* amorphous SiO2 with 4.1 OH per nm², RuO4 adsorbed on a full inhibitor layer of (dimethylamino)dimethyl(octyl)silane (bound by SiMe2(nOct)(NMe2) + H* → SiC10H23* + C2H7N; 2.8 per nm²), less one molecule per cell,, 1.45 nm² cell: HSE06-D3(BJ)//r2SCAN+rVV10 (remark: not checked against measurements; a better pose may have been missed; one patch of a glass that a learned potential made; the reference layer relaxed to a lower form; the slab has a lower form) energy change on adsorption of the intact molecule (negative if bound) -0.49 eV
* a-HfO$_2$ (6.7 OH/nm²), reaction O-H* + Hf(NMe2)4 → O-Hf(NMe2)3* + HNMe2 (Hf(NMe2)4 = tetrakis(dimethylamido)hafnium) at a full inhibitor layer of butyltrihydroxysilane (bound by Si(nBu)(OH)3 + OH* → SiC4H11O3* + H2O; 4.2 per nm²), 1.19 nm² supercell, gas pressure 10 Pa: transition-state theory on optB88-vdW//r2SCAN+rVV10 (remark: not checked against measurements; from a constrained structure, not a true saddle; one patch of a glass that a learned potential made; other bonds change too; the final products' energy is unknown; the reference layer relaxed to a lower form; with estimated vibrations) log10 of the net turnover frequency in s⁻¹ at 150 °C, neglecting competing reactions -66.2, log10 of the net turnover frequency in s⁻¹ at 250 °C, neglecting competing reactions -54.6, log10 of the net turnover frequency in s⁻¹ at 350 °C, neglecting competing reactions -46.7
* bare W(110) slab, reaction [C6H13F3NSi]* + Hf(NMe2)4 → NMe2* + [C6H13F3NSi]Hf(NMe2)3* (Hf(NMe2)4 = tetrakis(dimethylamido)hafnium) at a full inhibitor layer of (dimethylamino)dimethyl(3,3,3-trifluoropropyl)silane (bound by SiMe2(C2H4CF3)(NMe2) → SiC6H13NF3* + CH3*; 1.3 per nm²), supercell area of 1.48 nm²: optB88-vdW//r2SCAN+rVV10 (remark: not checked against measurements; an unconfirmed saddle; the reference layer relaxed to a lower form) ΔE$_{TS}$ (vs. separated reactants) 1.32 eV, surface reaction barrier starting from the adsorbed state 2.70 eV
* bare TiN(100), reaction [C6H6N]* + Ru(acac)2(CO)2 → [C6H6N]Ru(acac)2(CO)* + CO (Ru(acac)2(CO)2 = bis(acetylacetonato)dicarbonylruthenium) at a full inhibitor layer of aniline (bound by aniline → C6H6N* + ½ H2; 4.5 per nm²), less one molecule per cell,, 1.78 nm² cell: r2SCAN+rVV10 length of the reacting Ru–N bond in the transition-state structure 2.90 Å, length of the reacting Ru–C bond in the transition-state structure 2.67 Å
* bare Cu(100), reaction [C4H9S]* + MoCl5 → Cl* + [C4H9S]MoCl4 at a full inhibitor layer of butanethiol (bound by BuSH → C4H9S* + ½ H2; 5.9 per nm²), 1.01 nm² cell: optB88-vdW//r2SCAN+rVV10 (remark: not checked against measurements; includes a rearrangement of the surface; other bonds change too) final-state energy with products adsorbed, relative to reactants at infinite separation -0.45 eV
* bare Ru(0001) slab, reaction Ni(dmap)2 → C10H23N2NiO2* + H* (by C-H scission; Ni(dmap)2 = bis(1-dimethylamino-2-propoxo)nickel), supercell area of 1.57 nm²: RPBE//r2SCAN+rVV10 (remark: r2SCAN+rVV10 missed its lab check on barriers) ΔE$_{TS}$ (vs. separated reactants) 0.84 eV